First-principles data

[r2SCAN with half a core hole] amorphous indium zinc oxide with an atomic In:Zn ratio of 1:1, O atom (neighbours In at 2.10 Å (which has 6 O), In at 2.18 Å (5 O), In at 2.20 Å (6 O), In at 2.22 Å (6 O)), non-defective cell, melt-quench realization 1, spectrum broadened by 1 eV, photon energies calibrated using the experimental ZnO peak (remark: not checked against measurements; a learned potential made the glass): maximum cross-section σ_max of the 1st of 2 O K-edge absorption peaks = 0.97 Mb, maximum cross-section σ_max of O K-edge absorption peak 2 of 2 = 1.22 Mb